Computed values

Task: estimate the transition-state theory on rev-vdW-DF2//r²SCAN+rVV10 result for the reaction Ru(tmm)(CO)3 → Ru(tmm)(CO)2* + CO* (Ru(tmm)(CO)3 = tricarbonyl(trimethylenemethane)ruthenium) at a full inhibitor layer of (dimethylamino)trimethylsilane (bound by SiMe3(NMe2) → SiC5H14N* + ½ H2; 2.0 per nm²), less one molecule per cell, on bare Mo(110) (1.54 nm² cell, gas at 10 Pa) (remark: not checked against measurements; from a constrained structure, not a true saddle; with estimated vibrations).
Answer: activation energy of the reaction from the adsorbed state, from the local Arrhenius slope at 250 °C 0.51 eV, log k (base 10, k in s⁻¹) for the surface reaction from the adsorbed state at 250 °C 8.2, log10 of the backward rate constant (s⁻¹) at 250 °C 12.3 and log10 of the gross forward rate per site in s⁻¹ at 250 °C, not corrected for the reverse reaction 4.2

Q: What does transition-state theory on optB88-vdW//r²SCAN+rVV10 give for the reaction Ru(dmpd)2 → C14H21Ru* + H* (by C-H scission; Ru(dmpd)2 = bis(2,4-dimethylpentadienyl)ruthenium) at a full inhibitor layer of bis(dimethylamino)dimethylsilane (bound by SiMe2(NMe2)2 → SiC6H17N2* + ½ H2; 1.9 per nm²) on clean Ru(0001) surface (A = 1.57 nm², P = 10 Pa) (remark: not checked against measurements; the inhibitors move aside, over an unknown barrier; with estimated vibrations)?
A: The activation energy of the reaction from the adsorbed state, from the local Arrhenius slope at 250 °C is 1.86 eV, the log k (base 10, k in s⁻¹) for the surface reaction from the adsorbed state at 250 °C is -5.6 and the log10 of the reactive uptake coefficient at 250 °C is -16.6.

Q: What does transition-state theory on HSE06-D3(BJ)//r²SCAN+rVV10 give for the reaction [C4H9S]* + MoO2Cl2 → Cl* + [C4H9S]MoO2Cl at a full inhibitor layer of butanethiol (bound by BuSH → C4H9S* + H*; 0.8 per nm²) on bare amorphous HfO2 (1.19 nm² cell, gas at 10 Pa) (remark: not checked against measurements; an unconfirmed saddle; one patch of a glass that a learned potential made; with estimated vibrations)?
A: The activation energy of the reaction from the adsorbed state, from the local Arrhenius slope at 400 °C is 1.44 eV, the log k (base 10, k in s⁻¹) for the surface reaction from the adsorbed state at 400 °C is 2.4 and the log10 of the reactive uptake coefficient at 400 °C is 0.0.

Task: estimate the transition-state theory on rev-vdW-DF2//r²SCAN+rVV10 result for the reaction [C2H3O2]* + Mo(C6H6)2 → [C2H3O2]Mo(C6H6)* + C6H6 at a full inhibitor layer of acetic acid (bound by AcOH → C2H3O2* + ½ H2; 7.4 per nm²) on clean W(110) surface (A = 1.48 nm², P = 10 Pa) (remark: not checked against measurements; a lower path may exist; from a constrained structure, not a true saddle; with estimated vibrations).
Answer: activation energy of the reaction from the adsorbed state, from the local Arrhenius slope at 250 °C 2.32 eV, log k (base 10, k in s⁻¹) for the surface reaction from the adsorbed state at 250 °C -10.4 and log10 of the backward rate constant (s⁻¹) at 250 °C 0.8

Q: What does transition-state theory on rev-vdW-DF2//r²SCAN+rVV10 give for the reaction O-H* + SiMe3(NMe2) → O-SiMe3* + HNMe2 (SiMe3(NMe2) = (dimethylamino)trimethylsilane) on SiOCH model surface of methylated a-SiO2 (2.8 Si-CH3/nm², 1.4 OH/nm²) (A = 1.45 nm², P = 10 Pa) (remark: this method missed its lab check on sticking probabilities; one patch of a glass that a learned potential made; the slab may have a lower form)?
A: The activation energy of the reaction from the adsorbed state, from the local Arrhenius slope at 250 °C is 0.58 eV, the log k (base 10, k in s⁻¹) for the surface reaction from the adsorbed state at 250 °C is 6.3, the log10 of the backward rate constant (s⁻¹) at 250 °C is 0.3 and the log10 of the reactive uptake coefficient at 250 °C is -5.2.

Q: What does transition-state theory on optB88-vdW//r²SCAN+rVV10 give for the reaction N-H* + Hf(NMe2)4 → N-Hf(NMe2)3* + HNMe2 (Hf(NMe2)4 = tetrakis(dimethylamido)hafnium) at a full inhibitor layer of HCOOH (bound by HCOOH + NH2* → CHO2* + NH3; 4.3 per nm²) on a-Si3N4 with 4.3 NH2/nm² and 4.3 NH/nm² (A = 1.16 nm², P = 10 Pa) (remark: not checked against measurements; an unconfirmed saddle; its edge-sharing tetrahedra may be unusually reactive; one patch of a glass that a learned potential made; the slab has a lower form; with estimated vibrations)?
A: The activation energy of the reaction from the adsorbed state, from the local Arrhenius slope at 250 °C is 0.65 eV, the log k (base 10, k in s⁻¹) for the surface reaction from the adsorbed state at 250 °C is 6.9, the log10 of the backward rate constant (s⁻¹) at 250 °C is 7.6 and the log10 of the reactive uptake coefficient at 250 °C is -3.1.

Q: What does transition-state theory on HSE06-D3(BJ)//r²SCAN+rVV10 give for the reaction C2H3O2* + H2O → AcOH + OH* at a full inhibitor layer of acetic acid (bound by AcOH + OH* → C2H3O2* + H2O; 5.6 per nm²) on Cu2O(100) with 5.6 bridging OH per nm² (a model of copper's native oxide) (1.43 nm² cell, gas at 10 Pa) (remark: r2SCAN+rVV10 missed its lab check on layers' densities and losses; the reference surface relaxed to a lower form; the top comes before the co-reactant splits)?
A: The activation energy of the reaction from the adsorbed state, from the local Arrhenius slope at 250 °C is 0.69 eV, the log k (base 10, k in s⁻¹) for the surface reaction from the adsorbed state at 250 °C is 5.7, the log10 of the backward rate constant (s⁻¹) at 250 °C is 2.8 and the log10 of the reactive uptake coefficient at 250 °C is -9.3.

Q: What does transition-state theory on rev-vdW-DF2//r²SCAN+rVV10 give for the reaction Ru(dmbd)(CO)3 → Ru(CO)3* + dmbd* (Ru(dmbd)(CO)3 = tricarbonyl(2,3-dimethylbutadiene)ruthenium) at a full inhibitor layer of 3-hexyne (bound by hexyne → C6H9* + ½ H2; 2.7 per nm²), less one molecule per cell, on bare Cu(111) (1.48 nm² cell, gas at 10 Pa) (remark: not checked against measurements; an unconfirmed saddle; the inhibitors move aside, over an unknown barrier; with estimated vibrations)?
A: The activation energy of the reaction from the adsorbed state, from the local Arrhenius slope at 250 °C is 1.43 eV, the log k (base 10, k in s⁻¹) for the surface reaction from the adsorbed state at 250 °C is -2.7, the log10 of the backward rate constant (s⁻¹) at 250 °C is -1.9 and the log10 of the gross forward rate per site in s⁻¹ at 250 °C, not corrected for the reverse reaction is -11.1.